formula  symmetry  case  method  result  observed
KBr2Cl  P4/mmm  -  PBEsol  crystallographic density Dx 2.546 g/cm3; mean distance to the closest neighbouring atom 2.668 Å; a-axis lattice constant 4.356 Å; unit-cell edge length c 8.054 Å; average distance from the K site to its 4 nearest neighbors 3.080 Å  -
WN  P63mc  -  r2SCAN  a-axis lattice constant 2.903 Å; unit-cell edge length c 6.443 Å; crystallographic density Dx 13.97 g/cm3; mean distance to the closest neighbouring atom 1.998 Å; minimum distance from W to any other atom 1.998 Å  WN (phase not stated): density = 15.94 g/cm³
Nb2Se5  I4/mmm  under an applied pressure of 2 GPa  CHGNet 0.3.0 (machine-learned potential)  mean atomic volume 39.9 Å³ per atom  -
AgScO3  P63cm  under an applied pressure of 2 GPa  LDA  mean atomic volume 11.8 Å³ per atom  -